## WSi2 (tungsten disilicide) in I4/mmm, #139, Hf_W, Δμi ≤ 0 and vacancy E_f ≥ 0 as the only bounds on the rich limits, no limits from other compounds
r²SCAN results
remark: not checked against measurements; may not be converged with the cell's size
solution energy of Hf under W-rich conditions, relative to bulk Hf: 0.52 eV
solution energy of Hf under Si-rich conditions, relative to bulk Hf: -0.42 eV

## TaN (tantalum nitride) in P-6m2, #187, Fe_Ta
r²SCAN results
remark: not checked against measurements
heat of solution of iron (references: bulk Fe and bulk Ta): 2.74 eV

## interstitially incorporated Ni in amorphous As2Se3, charge state +3, EF at midgap, averaged over the lowest-energy site of each cell
DD-PBE0 on r2SCAN geometries results
remark: not checked against measurements; a learned potential made the glass; charge or spin leaves the guest in some cells; an electronic state is unsure; the guest binds to a flaw of the glass in some cells
formation energy with μ_Ni set to the energy of an isolated Ni atom: -2.43 eV

## ZrSi2 in Cmcm, interstitial Co
r²SCAN results
remark: not checked against measurements
dissolution energy of Co, referenced to bulk Co: -1.26 eV

## MoP in P-6m2, interstitial Pt
RPBE on r2SCAN geometries results
remark: not checked against measurements
dissolution energy of Pt, referenced to bulk Pt: 5.29 eV

## TiSi2 in Cmcm, interstitial In
optB86b-vdW on r2SCAN geometries results
remark: not checked against measurements; a lower, disordered structure isn't counted; it pushes an atom of Si off its site
dissolution energy of In, referenced to bulk In: 5.73 eV

## TiSi in Pnma, Be on Si's site, rich limits set by the pure elements or spontaneous vacancies, ignoring other compounds
r²SCAN results
remark: not checked against measurements
solution energy of Be under Ti-rich conditions, relative to bulk Be: -0.84 eV
solution energy of Be under Si-rich conditions, relative to bulk Be: 0.77 eV

## V2N (divanadium nitride) in P-31m, #162, In_V
PBEsol on r2SCAN geometries results
remark: not checked against measurements
heat of solution of indium (references: bulk In and bulk V): 4.24 eV